Computed values

Within HISS, substitutional carbon (C_O) with additional hydrogen near the a-HfO<sub>2</sub>/a-InGaZn<sub>4</sub>O<sub>7</sub> heterointerface (0.2 Å into the a-HfO<sub>2</sub> from interface 1) (remark: one site in one model; one charge is only metastable; the glass itself may hold the carrier; the passivant doesn't stay bonded at the defect; includes a wider rearrangement of the stack; the same calculation in HSE06 missed its lab check) is found to have an E<sub>t</sub> − E<sub>v</sub> (+5/+4), a-InGaZn<sub>4</sub>O<sub>7</sub> of 4.33 eV, an E<sub>t</sub> − E<sub>v</sub> (+5/+1), a-InGaZn<sub>4</sub>O<sub>7</sub> of 3.59 eV and an E<sub>t</sub> − E<sub>v</sub> (+3/+2), a-InGaZn<sub>4</sub>O<sub>7</sub> of 3.95 eV.
Within HSE06, substitutional tungsten (W_Zn) with additional hydrogen near the a-Al<sub>2</sub>O<sub>3</sub>/a-InGaZn<sub>4</sub>O<sub>7</sub> heterointerface (0.0 Å into the a-Al<sub>2</sub>O<sub>3</sub> from interface 1) (remark: one site in one model; one charge is only metastable; the glass itself may hold the carrier; the passivant doesn't stay bonded at the defect; includes a wider rearrangement of the stack; its depth differs with its charge; this method missed its lab check) is found to have an E<sub>t</sub> − E<sub>v</sub> (+3/+2), a-InGaZn<sub>4</sub>O<sub>7</sub> of 2.64 eV.